DFT results

Q: What does GGA-PBEsol give for the (010) surface plane of Nb$_{4}$CN (space group P2$_{1}$/m) (slab thickness = 6.2 Å)?
A: The surface energy per unit area is 3.2 J/m².

Q: What does EAM (force field) give for the (100) surface plane of intermetallic Pt$_{3}$Au$_{2}$Cu (space group C2/m) (slab thickness = 17.3 Å)?
A: The surface energy per unit area is 1.9 J/m².

Task: estimate the RPBE result for the (100) surface plane of niobium tungsten oxide NbWO$_{4}$ (space group I-4m2) (slab thickness = 6.0 Å) (remark: doubtful: it includes the strain energy of another functional's geometry).
Answer: surface energy per unit area 1.1 J/m²

Q: What does GGA-PBE give for the (11-20) surface plane of ordered Hf$_{0.5}$Zr$_{0.5}$ (space group P-6m2) (slab thickness = 6.3 Å) (remark: doubtful: it includes the strain energy of another functional's geometry)?
A: The surface energy per unit area is 1.9 J/m².

Q: What does PBE+D3 give for the (11-20) surface plane of ordered AlP$_{0.5}$As$_{0.5}$ (space group R3m) (slab thickness = 7.9 Å) (remark: doubtful: it includes the strain energy of another functional's geometry)?
A: The surface energy per unit area is 1.0 J/m².

Task: estimate the r²SCAN result for the (11-20) surface plane of magnesium tin arsenide Mg$_{2}$Sn$_{2}$As$_{3}$ (space group R3m) (slab thickness = 10.1 Å) (remark: doubtful: it includes the strain energy of another functional's geometry).
Answer: surface energy per unit area 0.4 J/m²

Q: What does r²SCAN give for the (100) surface plane of intermetallic Fe$_{2}$Co$_{5}$ (space group C2/m) (slab thickness = 11.8 Å) (remark: doubtful: it includes the strain energy of another functional's geometry)?
A: The surface energy per unit area is 2.8 J/m².

Q: What does r²SCAN give for the (110) surface plane of intermetallic RuNiAl$_{2}$ (space group P4/mmm) (slab thickness = 8.4 Å)?
A: The surface energy per unit area is 2.1 J/m².

Q: What does EAM (force field) give for the (010) surface plane of intermetallic CoAg$_{2}$Cu (space group C2/m) (slab thickness = 5.4 Å)?
A: The surface energy per unit area is 1.3 J/m².

Task: estimate the PET-MAD-S 1.6 (machine-learned potential) result for the (010) surface plane of yttrium scandium indium nitride YSc$_{2}$In$_{2}$N$_{5}$ (space group Imm2) (slab thickness = 4.6 Å).
Answer: surface energy per unit area 1.1 J/m²

Task: estimate the PBE+D3(BJ) result for the (11-20) surface plane of ordered Cs$_{0.5}$K$_{0.5}$Br (space group P-3m1) (slab thickness = 9.4 Å) (remark: doubtful: it includes the strain energy of another functional's geometry).
Answer: surface energy per unit area 0.3 J/m²

Task: estimate the GGA-PBE result for the (0001) surface of trigonal Te (space group P3121) (11.9 Å film).
Answer: surface energy per unit area 0.3 J/m²

Task: estimate the GGA-PBE result for the (11-20) surface plane of zirconium tungsten carbide ZrWC$_{2}$ (space group P-6m2) (slab thickness = 6.1 Å) (remark: doubtful: it includes the strain energy of another functional's geometry).
Answer: surface energy per unit area 2.4 J/m²

Q: What does GGA-PBEsol give for the (110) surface plane of intermetallic Fe$_{2}$CoNi (space group P4/mmm) (slab thickness = 4.1 Å) (remark: doubtful: the cells may differ in a second way, such as a distortion that only some of them made, so their differences needn't come from the stated change)?
A: The surface energy per unit area is 2.3 J/m².

Q: What does GGA-PBEsol give for the (11-20) surface plane of gamma-molybdenum monocarbide (slab thickness = 10.1 Å)?
A: The surface energy per unit area is 3.8 J/m².

Task: estimate the GGA-PBEsol result for the (11-20) surface of AlCu (space group P-6m2) (5.6 Å film) (remark: doubtful: it includes the strain energy of another functional's geometry).
Answer: surface energy per unit area 1.3 J/m²

Task: estimate the r2SCAN+D3(BJ) result for the (11-20) surface plane of ordered Cd$_{0.5}$Hg$_{0.5}$S$_{0.5}$Te$_{0.5}$ (space group P3m1) (slab thickness = 8.7 Å) (remark: doubtful: it includes the strain energy of another functional's geometry).
Answer: surface energy per unit area 0.2 J/m²

Q: What does PET-OMat-S (machine-learned potential) give for the (010) surface of Sc2InAlN4 (space group C2/m) (4.8 Å film)?
A: The surface energy per unit area is 2.2 J/m².

Task: estimate the GGA-PBE result for the (11-20) surface plane of ordered Hf$_{0.25}$Zr$_{0.75}$ (space group P-6m2) (slab thickness = 6.4 Å) (remark: doubtful: it includes the strain energy of another functional's geometry).
Answer: surface energy per unit area 1.7 J/m²

Q: What does PBEsol+D3(BJ) give for the (001) surface of Mg4ZnO5 (space group Immm) (14.8 Å film)?
A: The surface energy per unit area is 3.1 J/m².

Task: estimate the GGA-PBE result for the (010) surface of Sc2TiSiO7 (space group Cm) (4.3 Å film) (remark: doubtful: it includes the strain energy of another functional's geometry).
Answer: surface energy per unit area 1.4 J/m²

Task: estimate the rSCAN result for the (11-20) surface plane of sodium bismuth sulfide (space group R-3m) (slab thickness = 8.1 Å) (remark: doubtful: it includes the strain energy of another functional's geometry).
Answer: surface energy per unit area 0.4 J/m²

Q: What does r2SCAN+SOC give for the (100) surface plane of ordered Zr$_{0.5}$Ti$_{0.5}$Si (space group Pmn2$_{1}$) (slab thickness = 7.4 Å) (remark: doubtful: it includes the strain energy of another functional's geometry)?
A: The surface energy per unit area is 1.9 J/m².

Task: estimate the PET-MAD-S 1.6 (machine-learned potential) result for the (11-20) surface of CuGaAsBr (space group R3m) (6.1 Å film).
Answer: surface energy per unit area 0.5 J/m²

Q: What does MACE-MPA-0 (machine-learned potential) give for the (001) surface plane of intermetallic Ni$_{3}$Sn$_{4}$ (space group C2/m) (slab thickness = 14.9 Å)?
A: The surface energy per unit area is 0.8 J/m².

Task: estimate the GGA-PBEsol result for the (100) surface plane of Sr$_{2}$FeO$_{3}$Cl (space group P4/nmm) (slab thickness = 9.7 Å) (remark: not the ground state).
Answer: surface energy per unit area 0.8 J/m²

Q: What does DFT-LDA give for the (11-20) surface plane of In$_{2}$SiS (space group R3m) (slab thickness = 4.3 Å)?
A: The surface energy per unit area is 0.5 J/m².

Task: estimate the GGA-PBEsol result for the (100) surface plane of orthorhombic copper diselenide (slab thickness = 5.0 Å).
Answer: surface energy per unit area 0.5 J/m²

Q: What does GGA-PBEsol give for the (100) surface plane of ordered W$_{0.25}$Mo$_{0.75}$C (space group Imm2) (slab thickness = 5.8 Å)?
A: The surface energy per unit area is 3.8 J/m².

Task: estimate the GGA-PBE result for the (11-20) surface of Ge3Si2C3 (space group P3m1) (4.9 Å film).
Answer: surface energy per unit area 0.9 J/m²

Task: estimate the RPBE result for the (110) surface plane of titanium tin sulfide TiSnS$_{4}$ (space group Imma) (slab thickness = 5.0 Å) (remark: doubtful: it includes the strain energy of another functional's geometry).
Answer: surface energy per unit area 0.1 J/m²

Q: What does GGA-PBE give for the (110) surface of TaNiSi (space group F-43m) (9.9 Å film) (remark: doubtful: it includes the strain energy of another functional's geometry)?
A: The surface energy per unit area is 1.7 J/m².